First-principles data

MgHg2Hf3Ti3Ag3 (Cmm2), +1% uniaxial strain along [010]
functional: PBEsol
cell volume per atom: 18.7 Å3/atom

CaAg<sub>2</sub>SnTe<sub>4</sub> (I-42m, tetragonal)
functional: HSE06
calculated band gap: 1.42 eV

LiNbRhAl (F-43m, cubic)
functional: r²SCAN
formation energy from the elements: -0.61 eV/atom

L12 LuGa<sub>3</sub>, cell parameters taken from UGa<sub>3</sub>
functional: HISS
D(E) averaged from about 0.4 eV below to about 0.4 eV above E<sub>F</sub>: 0.376 states/eV per atom